PET-OMAD-S (machine-learned potential) gives Cu8Si3Ge (I4mm) a heat of formation of -0.02 eV/atom.

r2SCAN gives Si substituting for Al in MnAl (Pm-3m) (1 in 16) a lattice parameter a of 3.020 angstrom, a mean dopant–neighbour distance over the 8 closest atoms of 2.559 angstrom and a ΔV_atom/V_atom of -1.011 %.

SevenNet-l3i5 (machine-learned potential) predicts that rhombohedral RuZn4O6 (R-3c) has a stiffness matrix element C44 of 28.85 GPa, a max. Γ phonon freq. (computed cell) of 685.3 cm-1, an isotropic Poisson ratio (VRH) of 0.359, a polycrystalline longitudinal elastic wave velocity v_l of 5.357 km/s, an aggregate shear-wave velocity V_S of 2.514 km/s and a Debye temperature Θ_D from the average sound velocity of 367.8 K.

BEEF-vdW gives monoclinic PbAtI (Cm) an electron effective mass m* of 0.32 m_e.

HISS gives orthorhombic Al2GaAs3 (100) (Pmn21) (t_film = 12.1 Å) an ionization potential of 5.95 eV.

r2SCAN gives tetragonal In5P4Sb (I-4m2) a lattice parameter a of 4.270 angstrom and a lattice parameter c of 30.12 angstrom.

r2SCAN gives a sheet of BiSeBr a lattice parameter a of 4.154 angstrom and a z_max − z_min of the atomic positions of 3.444 angstrom.

HSE06 predicts that a neutral vacancy on the Te sublattice in orthorhombic Pb2SeTe (Pmm2) (32 atoms per supercell, pure elements as reference) (remark: doubtful: it includes the strain energy of another functional's geometry) has a defect formation energy of 2.20 eV.

r2SCAN predicts that a neutral Ni-on-Ge antisite (next to 3 Ge, 2 Ni, 1 Pt and 3 Zr) in monoclinic NiPtZr2Ge4 (Pm) (32 atoms per supercell, pure elements as reference) (remark: doubtful: it includes the strain energy of another functional's geometry) has a defect formation energy of 0.55 eV.

HISS gives rhombohedral ThBaSb2 (R-3m) a calculated E_g of 0.27 eV.

r2SCAN+D3(BJ)-ATM gives monoclinic Zn2Pt3La2 (P21/m) a density of states within about 0.4 eV of the Fermi energy of 0.491 states/eV per atom.

HSE06 predicts that a neutral W-on-Ta antisite in TaW5 (C2/m) (36-atom cell) has a density of states within about 0.4 eV of the Fermi energy of 0.319 states/eV per atom.